bare Ru(0001) slab, Cl atom (in Cl3W; bonded to W, and to 2 Ru of the surface) of the adsorbed product of the step WCl4* → WCl3* + Cl* (earlier: WCl5 dissociates at its bond to Cl), at a coverage of 0.99/nm²
functional: PBEsol ΔSCF on r2SCAN+rVV10 geometries
remark: not checked against measurements; the product may have lower forms
ΔBE(Cl 2p3/2) vs. Cl bonded to H in HCl(g) (adsorbate-free surface work function Φ added): -3.10 eV

quartz (silica) (space group P3221), substitutional Os impurity at the Si site (OsSi), M_tot = 2 μ_B at q = +2, M_tot = 1 μ_B at q = +1
functional: HISS
remark: the spin is unsure; such barriers missed their lab check, and real ones can be far lower
classical thermal barrier for hole capture from the 1D configuration-coordinate model, starting charge state +1: 0.00 eV
Eb (Marcus), hole capture, q = +1: 0.00 eV

underdense amorphous InGaZnO4 of density 5.53 g/cm³, O atom (bonded to 1 Ga and 2 Zn; 2.59 Å from the defect) at an O vacancy (charge 0; the missing O was bonded to 1 In, 1 Ga and 1 Zn; nearest metals Ga at 1.6 Å, In at 1.8 Å, Zn at 1.9 Å, Zn at 3.1 Å and Zn at 3.1 Å)
functional: r²SCAN
remark: not checked against measurements; a learned potential made the glass; includes a lasting rearrangement of the glass; with the core hole its sign may differ
initial-state contribution to the O 1s binding energy shift from the average over O atoms in the defect-free film: -0.23 eV
initial-state oxygen 1s core-electron binding energy minus that of the same atom without the defect: 0.06 eV

Mo(110) (clean surface), reaction [C5H7O2]* + Mo(PhEt)2 → [C5H7O2]Mo(PhEt)* + PhEt (Mo(PhEt)2 = bis(ethylbenzene)molybdenum) at a full inhibitor layer of acetylacetone (enol) (bound by Hacac → C5H7O2* + ½ H2; 3.3 per nm²), slab cell with a surface area of 1.54 nm²
functional: rev-vdW-DF2//r2SCAN+rVV10
remark: not checked against measurements; from a constrained structure, not a true saddle; the true top may be higher
ETS − E(separated reactants): 1.10 eV
activation energy from the adsorbed state: 1.74 eV

adsorption structure of NF3 on bare, non-hydroxylated m-HfO2(-111), not dissociated, surface concentration 0.76E14 cm-2
functional: ωB97M-V//r2SCAN+rVV10
remark: not checked against measurements; at best metastable, as a reacted form is lower in r2SCAN+rVV10
adsorbate binding energy Eb (more negative = stronger binding): -0.50 eV

C DB backed by three Si atoms near the interface of SiO2 with the polar faces of 4H-SiC, interface model 3, 0.8 Å into the 4H-SiC from interface 2, the C face, (000-1), of 4H-SiC against SiO2, total charge 0, reaction: C• + H2 → C-H + H
functional: HISS + transition-state theory with a kT/h prefactor
remark: one path at one site in one model; the same calculation in HSE06 missed its lab check
log10 of the ZPE-corrected reverse rate constant in s⁻¹ at 125 °C: 9.4
log10 of the ZPE-corrected reverse rate constant in s⁻¹ at 400 °C: 11.1